PBEsol ΔSCF on r2SCAN+rVV10 geometries run on fluorinated monoclinic HfO2(-111), with 18.3 F per nm², C atom (bonded to 3 H and N; one of 4 alike) of intact adsorbed SiMe2(NMe2)2, coverage 0.76 per nm² (remark: not checked against measurements; the surface is metastable, as it has a lower form; a bond of the surface opens) finished: core-level C 1s binding-energy shift (relative to C bonded to 3 H and N in gaseous SiMe2(NMe2)2) = 1.74 eV
HSE06 ΔSCF on r2SCAN+rVV10 geometries run on α-cristobalite SiO2(101) with 4.9 Q³ silanols/nm², C atom (in a molecule with no bond to the surface; bonded to H, O and C) of intact adsorbed butanal, coverage 0.61 per nm² (remark: not checked against measurements; at best metastable, as a reacted form is lower; less sure, as electrons probably drifted into a level that the hole pulls down) finished: core-level C 1s binding-energy shift (relative to C bonded to H, O and C in gaseous butanal) = 0.39 eV
RPBE ΔSCF on r2SCAN+rVV10 geometries run on (110) surface of molybdenum with a 2×1 superstructure of oxygen in threefold hollows at half-monolayer coverage, C atom (bonded to H, N and C; one of 2 alike) of intact adsorbed pyridine, coverage 0.89 per nm² (remark: not checked against measurements) finished: core-level C 1s binding-energy shift (relative to C bonded to H, N and C in gaseous pyridine, after adding the adsorbate-free surface's work function) = -1.31 eV
RPBE ΔSCF on r2SCAN+rVV10 geometries run on clean (0001) surface of ruthenium, C atom (bonded to 2 F and C, and to Ru of the surface; C-F 1.35 to 1.48 Å, C-C 1.50 Å, C-surface Ru 2.10 Å) of intact adsorbed hexafluorobutadiene, coverage 0.99 per nm² (remark: not checked against measurements) finished: core-level C 1s binding-energy shift (relative to C bonded to 2 F and C in gaseous C4F6, after adding the adsorbate-free surface's work function) = -3.74 eV